First-principles data

crystal  symmetry  case  method  volume [Å³/atom]
Ti4W5 intermetallic  I4/mmm  ε_[100] = +1.2%, uniaxial  HSE06  16.2